First-principles data

formula; system; method; remark; integrated IR absorption intensity per cell, polarised along the surface normal [km/mol]
α-cristobalite SiO2(101) with 4.9 single silanols per nm²; band of the bend of OH bonded to Zn (one mode per cell) at the reacting site before the step Zn-O-H* + Hf(NMe2)4 → Zn-O-Hf(NMe2)3* + HNMe2 (earlier: ZnMe2 binds at O-H and loses Me as CH4, then H2O replaces the grafted group's Me with OH, releasing CH4), 1.6 nm² cell; DFT-PBEsol; not checked against measurements; 16